Simulation summary

We ran transition-state theory on HSE06-D3(BJ)//r2SCAN+rVV10 on Mo(CO)6 adsorbed on a-SiO$_2$ slab with 4.1 surface OH per nm² (lateral cell area 1.45 nm², under 10 Pa of gas) (remark: not checked against measurements; one patch of a glass that a learned potential made; the slab has a lower form) and found that its base-10 logarithm of the equilibrium fractional coverage of the intact adsorbate at 250 °C, without reactions is -6.0.